DFT results

Task: estimate the r2SCAN on r2SCAN+rVV10 geometries result for an O atom (in CO2; bonded to C, and to Si of the surface) of reacted CO2 (turned into C2H3O2 (with CH3 from the slab, on Si)) on (101) surface of α-cristobalite SiO2 with Si-CH3 groups at a coverage of 4.9 nm⁻² (coverage = 0.61/nm2) (remark: other products may be lower).
Answer: Bader charge of O (ground state) -1.39 e, Bader charge of O (with the core hole, counting its charge) -0.80 e and adsorbate's gain of Bader electrons with the core hole (which overstates the charge transfer) 0.38

Q: What does r2SCAN on r2SCAN+rVV10 geometries give for an O atom (in C10H14CuO4; bonded to C, and to 2 Mo of the surface; O-C 1.45 Å, O-surface Mo 2.10 to 2.18 Å) of the adsorbed product of the step Cu(acac)2 → Cu(acac)* + acac* on clean Mo(110) (coverage = 0.89/nm2) (remark: the product may have lower forms)?
A: The Bader charge of O (ground state) is -1.13 e, the Bader charge of O (with the core hole, counting its charge) is -0.74 e and the adsorbate's gain of Bader electrons with the core hole (which overstates the charge transfer) is 0.70.

Task: estimate the r2SCAN on r2SCAN+rVV10 geometries result for a surface O atom (bonded to 3 Ru, and to Ru of the adsorbate; 0.2 Å above the adsorbate-free surface's top heavy atom) beside the adsorbed product of the step RuCp2 → Ru(C5H5)* + C5H5* on O(2×2)/Ru(0001) surface with hcp-site O at 1/4 ML coverage (coverage = 0.99/nm2) (remark: the product may have lower forms).
Answer: Bader charge of O (ground state) -0.90 e and Bader charge of O (with the core hole, counting its charge) -0.67 e

Q: What does r2SCAN on r2SCAN+rVV10 geometries give for a surface O atom (bonded to 3 Hf, and to Hf of the adsorbate; 0.4 Å below the adsorbate-free surface's top heavy atom; one of 2 alike) beside the adsorbed product of the step HfCp(NMe2)3 → Hf(C5H5)(NMe2)2* + NMe2* on clean monoclinic HfO2(-111) slab (coverage = 0.76/nm2) (remark: the product may have lower forms)?
A: The Bader charge of O (ground state) is -1.36 e and the Bader charge of O (with the core hole, counting its charge) is -0.83 e.